r2SCAN meta-GGA gives a Sb atom occupying a Ga lattice site in Ga3AlP4 (gallium aluminum phosphide) (No. 215) (atomically ordered alloy) an unpaired electron number in the q = +2 state of 0.0, an unpaired electron number in the q = +1 state of 1, an unpaired electron number in the q = 0 state of 0.0 and a local magnetic moment on the Sb atom in charge state +1, within its PAW sphere of 0.09 μ_B. r2SCAN meta-GGA predicts that a Sr atom occupying a Ga lattice site in CuAu-ordered GaAlAs2 (atomically ordered alloy) has an unpaired electron number in the q = 0 state of 1 and an unpaired electron number in the q = -1 state of 0.0. r2SCAN meta-GGA predicts that Pd on La's site in rhombohedral LaAlO3 (R-3c) (remark: the spin is unsure) has an unpaired electron number in the q = +1 state of 0.0, an unpaired electron number in the q = 0 state of 1, an unpaired electron number in the q = -1 state of 2, an unpaired electron number in the q = -2 state of 1, an unpaired electron number in the q = -3 state of 0.0 and a local magnetic moment on the Pd atom in charge state 0, within its PAW sphere of 0.60 μ_B. r2SCAN+rVV10 predicts that W in an interstitial position in stibnite Sb2S3 (remark: the spin is unsure; a lower state may be missing) has an unpaired electron number in the q = +6 state of 0.0, an unpaired electron number in the q = +5 state of 1, an unpaired electron number in the q = +3 state of 3, an unpaired electron number in the q = +2 state of 0.0, an unpaired electron number in the q = 0 state of 0.0 and an unpaired electron number in the q = -1 state of 1. r2SCAN meta-GGA predicts that Ta on Be's site in wurtzite BeO (P63mc) (remark: the spin is unsure) has an unpaired electron number in the q = -2 state of 1. r2SCAN meta-GGA gives a Cd atom occupying a Sc lattice site in ScAl7N8 (scandium aluminum nitride) (No. 8) (atomically ordered alloy) (remark: the spin is unsure) an unpaired electron number in the q = +1 state of 2, an unpaired electron number in the q = 0 state of 1 and an unpaired electron number in the q = -1 state of 0.0. r2SCAN meta-GGA predicts that a K atom occupying a Mg lattice site in MgAl2O4 spinel has an unpaired electron number in the q = 0 state of 1 and an unpaired electron number in the q = -1 state of 0.0. r2SCAN+rVV10 predicts that a Pd atom occupying a Hf lattice site in 1T-HfS2 (No. 164) (remark: the spin is unsure; a lower state may be missing) has an unpaired electron number in the q = -1 state of 1, an unpaired electron number in the q = -2 state of 0.0 and a local magnetic moment on the Pd atom in charge state -1, within its PAW sphere of 0.42 μ_B. r2SCAN meta-GGA gives Cr in an interstitial position in Al7BN8 (No. 8) (atomically ordered alloy) (remark: a lower state may be missing) an unpaired electron number in the q = +3 state of 3, an unpaired electron number in the q = +1 state of 3, an unpaired electron number in the q = 0 state of 2, an unpaired electron number in the q = -1 state of 1, an unpaired electron number in the q = -2 state of 2 and an unpaired electron number in the q = -3 state of 3. r2SCAN meta-GGA predicts that a Re atom occupying a Pb lattice site in tetragonal perovskite PbTiO3 (remark: the spin is unsure) has an unpaired electron number in the q = +4 state of 1, an unpaired electron number in the q = +3 state of 2, an unpaired electron number in the q = +2 state of 1, an unpaired electron number in the q = +1 state of 0.0, an unpaired electron number in the q = -1 state of 2 and an unpaired electron number in the q = -3 state of 0.0. r2SCAN+rVV10 predicts that a Ga atom occupying a Cd lattice site in zinc-blende CdTe has an unpaired electron number in the q = +1 state of 0.0 and an unpaired electron number in the q = 0 state of 1. r2SCAN meta-GGA gives S on O's site in α-quartz SiO2 (P3221) an unpaired electron number in the q = +2 state of 0.0.